DFT results

| compound | symmetry | system | method | remark | net spin moment [μB per atom] | measured |
|---|---|---|---|---|---|---|
| Heusler Co2MnGa | Fm-3m | (110) surface, 8.0 Å film | DFT (PBEsol) | - | 1.1 | - |
| CrPtTe2 | P-3m1, #164 | (10-10) surface, 10.9 Å thick film | DFT (PBEsol) | doubtful: the cells may differ in a second way, such as a distortion that only some of them made, so their differences needn't come from the stated change | 0.9 | - |
| ordered CrSiTe2.5S0.5 | - | two-dimensional (2D) nanosheet | DFT (PBE) | - | 0.6 | - |
| Fe2PtCo | Pmmm, #47 | (110) surface, 4.2 Å thick film | rSCAN | - | 2.1 | - |
| Fe4Ni | I4/mmm, #139 | (001) surface, 21.3 Å thick film | DFT (PBE) | - | 2.3 | - |
| SrCuMnAs2 | I-4m2, #119 | (100) surface, 4.0 Å thick film | DFT (PBEsol) | - | 0.8 | - |
| CoCu | P-6m2 | - | WC | - | 0.8 | - |
| VNbC2 | P-6m2, #187 | - | RPBE | - | 0.2 | - |
| FePtNi2 | Pmmm, #47 | (110) surface, 4.2 Å thick film | DFT-LDA | - | 1.2 | - |
| full-Heusler MnNi2Sb | - | (110) surface, 8.4 Å thick film | DFT (PBEsol) | - | 1.0 | - |
| Co2AgCu | Cm, #8 | (010) surface, 3.9 Å thick film | DFT (PBEsol) | - | 0.9 | - |
| L12 MnPt3 | Pm-3m | (111) surface, 6.7 Å film | revPBE | - | 1.1 | - |
| RhCo2 | P-3m1, #164 | - | RPBE | - | 1.4 | - |
| EuLu3Hg2Cd2 | P-4m2 | - | DFT (PBE) | - | 0.9 | - |
| CoAg | P-6m2, #187 | - | r2SCAN meta-GGA | - | 0.9 | - |
| CoFe | P21/m, #11 | - | DFT (PBE) | - | 2.2 | CoFe (Pm-3m): saturation moment per atom 2.5 μB (0 K) |
| Mn3Ge | Pm-3m, #221 | - | revPBE | - | 1.3 | Mn3Ge (D0_22, I4/mmm): saturation moment per atom 0.23 μB (298 K, composition Mn3.4Ge) |
| CdO | - | (10-10) slab, roughly 12 Å in thickness, outermost Cd sites occupied by Ni | vdW-DF-C09 | - | 0.2 | - |
| corundum-type V2O3 | R-3c, #167 | (0001) surface, 4.8 Å thick film | AM05 | - | 0.8 | - |
| B2 FeRh | Pm-3m, #221 | (110) surface, 8.5 Å thick film | DFT (PBE) | - | 2.1 | - |
| CrFeAs | P4/nmm, #129 | - | DFT (PBEsol) | doubtful | 0.3 | - |
| CoAl | Pmmn, #59 | (100) surface, 9.4 Å thick film | DFT (PBE) | - | 0.2 | - |
| CrGeTe2 | Pnnm, #58 | (001) surface, 8.1 Å thick film | HSE06 hybrid DFT | - | 1.0 | - |
| TaTiO4 | Cmmm | (010) surface, 13.6 Å film | DFT (PBE) | - | 0.1 | - |